Calculated properties

PBEsol on r2SCAN geometries predicts that N on O's site (1.6 Å into the amorphous HfO2 from the electrode's outer plane; nearest its centre are N at 0.0 Å, Al at 1.8 Å and Hf at 2.0 Å) in a stack of Ti3AlC(001)–amorphous HfO2–Ti3AlC(001) junction (remark: atoms' shifts narrowly missed their lab check; one small model of the interface; the stack's own moments are left out) has a defect-induced Al 2p core-level binding-energy shift without final-state effects, for an individual atom 3.7 Å from the defect centre of -0.02 eV, a defect-induced O 1s core-level binding-energy shift without final-state effects, for an individual atom 3.7 Å from the defect centre of -0.02 eV and a defect-induced Ti 2p core-level binding-energy shift without final-state effects, for an individual atom 3.7 Å from the defect centre of 0.00 eV.
PBEsol on HSE06+D3(BJ) geometries predicts that S on O's site (charge 0; 1.0 Å into the amorphous Al2O3 from the interface; nearest its centre are S at 0.0 Å, Al at 2.2 Å and Al at 2.3 Å) in a stack of monolayer MoS2 capped with amorphous Al2O3 (remark: atoms' shifts narrowly missed their lab check; one small model of the interface) has a defect-induced Al 2p core-level binding-energy shift without final-state effects, for an individual atom 2.2 Å from the defect centre of 0.05 eV, a defect-induced Al 2p core-level binding-energy shift without final-state effects, for an individual atom 2.3 Å from the defect centre of 0.15 eV, a defect-induced Al 2p core-level binding-energy shift without final-state effects, for an individual atom 2.4 Å from the defect centre of -0.01 eV, a defect-induced O 1s core-level binding-energy shift without final-state effects, for an individual atom 2.8 Å from the defect centre of 0.00 eV, a defect-induced O 1s XPS binding energy shift in the initial-state approximation for the one atom of the lower-valued of 2 types located 3.1 Å from the center of the defect of -0.21 eV and a defect-induced initial-state O 1s binding-energy shift for one atom 3.1 Å from the defect center (higher-valued of 2 site types at that distance) of 0.08 eV.